{"formula": "gaseous Ta(SiMe3)Cl4⁻", "case": "doublet, anion of: tetrachloro(trimethylsilyl)tantalum", "xc": "ωB97X-D3(BJ)", "lowest Hirshfeld spin population on a single Cl atom": 0.00, "highest Hirshfeld spin population among the chlorine atoms": 0.08}